Computed values

At the the study of adsorption in HSE06+D4 (starting from r2SCAN+rVV10's structures) level, the (010) surface of MgHg2Te3 (Cc) shows an energy change on oxygen adsorption using the HSE06 hybrid functional with Grimme's D4 dispersion of 1.42 eV, an energy change on sulfur adsorption using the HSE06 hybrid functional with Grimme's D4 dispersion of 0.38 eV and an E_ads(O) − E_ads(S) (HSE06+D4) of 1.038 eV.

According to r2SCAN+rVV10, a neutral In vacancy (VIn) in defect chalcopyrite In2Te4Zn has a total magnetic moment change ΔM upon vacancy formation of 1 μB.